At the r²SCAN+rVV10 level, monoclinic rubidium technetium fluoride RbTcF5 in C2/c shows a volume of 16.1 Å³ per atom.